At the r2SCAN+rVV10 level, Pt(MeCp)Me3 adsorbed on amorphous InGaZnO4 with 6.9 OH per nm² (associative (non-dissociative) adsorption at 0.86 nm⁻²) (remark: partly dissociated, with a bond stretched by over 18%; one small patch, and a learned potential made the glass; the surface is metastable, as it has a lower form; a bond of the surface opens) shows a shortest Pt-O bond length between adsorbate and surface of 2.23 Å, a shortest C-Zn bond length between adsorbate and surface of 2.23 Å, a largest change in platinum-carbon bond length on adsorption of 1.534 Å and a largest change in C-C bond length on adsorption of -0.050 Å.